DFT results

Crystal; Space group; System; Functional; Result
zirconium disilicide; Cmcm; -; PET-OMat-S (machine-learned potential); frequency of the lowest Γ-point optical mode (negative values denote imaginary frequencies) 149.0 1/cm
silicon carbide; P3m1; -; non-SCC DFTB (tight binding); frequency of the lowest Γ-point optical mode (negative values denote imaginary frequencies) 172.8 1/cm
Ag3AsS2Te2; C2; on the lattice of Ag3SbS2Te2; DFT-PBEsol; frequency of the lowest Γ-point optical mode (negative values denote imaginary frequencies) 28.66 1/cm
CN5Zr6; R32; -; DFT-PBEsol; "frequency of the lowest Γ-point optical mode (negative values denote imaginary frequencies) 85.05 1/cm; phonon resistivity ρph perpendicular to c at T = 300 K 84.34 uOhm cm; phonon contribution to the c-axis resistivity at 300 K 54.84 uOhm cm; EPC constant λ 0.952; electronic mean free path at T = 300 K 1.711 nm"